DFT results

O_i in a-In-Ga-Zn-O (In:Ga:Zn = 2:1:2), site adopting a peroxide structure at charge 0, where one O sits 2.12 Å from Ga and 2.23 Å from In, and the other 1.94 Å from Ga and 1.97 Å from Zn | HSE06 (remark: a learned potential made the glass; not checked against measurements, and a related check on crystals missed; the RPA puts such levels lower in energy; one site in one model) | transition level below conduction band (0/-2): 0.96 eV
substitutional F at the O site in a-InGaZnO with In:Ga:Zn = 2:3:1, nearest neighbors of the original O atom: Ga (1.91 Å), Zn (1.95 Å), Zn (1.98 Å), In (2.20 Å) | HISS (remark: a learned potential made the glass; not checked against measurements; one site in one model; one of its charges may have a lower form; the ion has left its site, so it's more like an interstitial near a neutral vacancy; a lower form of another sort isn't counted) | transition level below conduction band (+1/-1): -0.24 eV
self-trapped holes (a peroxide at charge +2) in amorphous Ga-Zn oxide (Ga:Zn = 1:1), on atoms within a few Å of an O site at the VBM, initially bonded to Ga (1.85 Å), Zn (1.92 Å) and Zn (2.04 Å) | HISS (remark: a learned potential made the glass; not checked against measurements, and a related check on crystals missed; one site in one model) | transition level below conduction band (+2/0): 2.48 eV | transition level above valence band (+2/0): 1.58 eV